Calculated properties

CuCl₃ (C2/m, monoclinic), -2.4% uniaxial strain along [001]
functional: MACE-MPA-0+D3(BJ) (machine-learned potential)
atomic volume: 21.8 Å^3/atom

TaPt₂ (I4/mmm, tetragonal)
functional: DFT-HSE06
lowest Γ-point phonon frequency excluding acoustic modes (imaginary reported as negative): 113.6 cm⁻¹

CaAl₃Ge (Cm, monoclinic)
functional: DFT (LDA)
remark: doubtful: it includes the strain energy of another functional's geometry
formation energy from the elements: -0.29 eV atom⁻¹

V2CGe (R-3m)
functional: optB86b-vdW
formation energy from the elements: -0.47 eV atom⁻¹

SrPdCu4 (P-6m2)
functional: HISS+SOC
theoretical band gap: 0.00 eV

CsAgSe (P6₃/mmc, hexagonal)
functional: PET-MAD-S 1.6 (machine-learned potential)
compression modulus: 29 GPa

Ti₃SeS₅ (R3, rhombohedral), on the lattice of Zr3SeS5
functional: evGW0@r²SCAN
theoretical minimum vertical band gap: 1.542 eV

NaLi₂AgHfS₄ (P4̄2m, tetragonal)
functional: r²SCAN+D3(BJ)
static k value: 5.8